First-principles data

DFT-HSE06 gives CuIn [#194] a mean density of states in a window of roughly ±0.4 eV centred on EF of 0.375 states/eV per atom.
DFT-r2SCAN predicts that WZr₂SiGe [#10] (superlattice, 4/4 stacking) has a mean density of states in a window of roughly ±0.4 eV centred on EF of 0.329 states/eV per atom.
OFR2 gives TaNbV2Cr2 [P-4m2] (2 + 2 superlattice) a mean density of states in a window of roughly ±0.4 eV centred on EF of 0.605 states/eV per atom.
DFT-r2SCAN predicts that Fe₂CoMn [#123] (superlattice, 1/1 stacking) has a mean density of states in a window of roughly ±0.4 eV centred on EF of 0.583 states/eV per atom, a spin polarization near EF of 37.77 % and a maximum spin magnetic moment on a single atom of 2.719 Bohr magnetons.
DFT (LDA) predicts that ordered Mo₀.₅W₀.₅Ge₂ [#65] (superlattice, 1/1 stacking) has a mean density of states in a window of roughly ±0.4 eV centred on EF of 0.266 states/eV per atom.
DFT-PBEsol predicts that WNiRh [Amm2] (1 + 1 superlattice) has a mean density of states in a window of roughly ±0.4 eV centred on EF of 0.688 states/eV per atom.
DFT-HSE06 gives PtPd₂Yb [#123] a mean density of states in a window of roughly ±0.4 eV centred on EF of 2.349 states/eV per atom.
DFT-PBEsol gives Al₂CrMnV₄ [#115] (superlattice, 1/1 stacking) a mean density of states in a window of roughly ±0.4 eV centred on EF of 1.119 states/eV per atom.
WC predicts that SnHgSrBa [#123] (superlattice, 2/2 stacking) has a mean density of states in a window of roughly ±0.4 eV centred on EF of 0.498 states/eV per atom.
AM05 gives AlZn₂Rh₄Ti [#123] a mean density of states in a window of roughly ±0.4 eV centred on EF of 0.245 states/eV per atom.
r2SCAN+D3(BJ) predicts that TaNbS4 [P-3m1] (2 + 2 superlattice) has a mean density of states in a window of roughly ±0.4 eV centred on EF of 0.488 states/eV per atom.
DFT-HSE06 gives AgTa₃ [#123] a mean density of states in a window of roughly ±0.4 eV centred on EF of 0.702 states/eV per atom.
vdW-DF-cx predicts that L12 Cu₃Pt has a mean density of states in a window of roughly ±0.4 eV centred on EF of 0.447 states/eV per atom.
optB86b-vdW predicts that CuRuSc₂ [#225] has a mean density of states in a window of roughly ±0.4 eV centred on EF of 0.548 states/eV per atom.
DFT-HSE06 predicts that PtNiMo₂ [#25] (superlattice, 3/3 stacking) has a mean density of states in a window of roughly ±0.4 eV centred on EF of 0.527 states/eV per atom.
TPSS predicts that SnHgSr₂ [#123] has a mean density of states in a window of roughly ±0.4 eV centred on EF of 0.475 states/eV per atom.
DFT (LDA) gives Pt6AlGa [Fm-3m] (1 + 1 superlattice) a mean density of states in a window of roughly ±0.4 eV centred on EF of 0.606 states/eV per atom.
r2SCAN+rVV10 gives TaSbRh₆ [#123] (superlattice, 1/1 stacking) a mean density of states in a window of roughly ±0.4 eV centred on EF of 0.615 states/eV per atom.
DFT (LDA) gives ordered Ba₀.₅Sr₀.₅NiS₃ [#187] (superlattice, 1/1 stacking) (remark: doubtful: the average over energy may be far from the value at the Fermi level itself, and can even change the other way) a mean density of states in a window of roughly ±0.4 eV centred on EF of 0.537 states/eV per atom.
AM05 predicts that ordered Ta₂.₅Nb₂.₅Mn [#51] (superlattice, 2/2 stacking) has a mean density of states in a window of roughly ±0.4 eV centred on EF of 1.020 states/eV per atom.
r2SCAN+SOC gives Hg₂CuLa [#63] a mean density of states in a window of roughly ±0.4 eV centred on EF of 0.607 states/eV per atom.
PBEsol+SOC gives AlNiCoTa [#156] (superlattice, 3/3 stacking) a mean density of states in a window of roughly ±0.4 eV centred on EF of 0.650 states/eV per atom, a maximum spin magnetic moment on a single atom of 0.907 Bohr magnetons and a largest orbital moment magnitude on any atom of 0.055 Bohr magnetons.
rSCAN predicts that SrGeN [P4/nmm] has a mean density of states in a window of roughly ±0.4 eV centred on EF of 0.186 states/eV per atom.
HSEsol+SOC gives LuYGe₂ [#57] (superlattice, 2/2 stacking) a mean density of states in a window of roughly ±0.4 eV centred on EF of 0.376 states/eV per atom.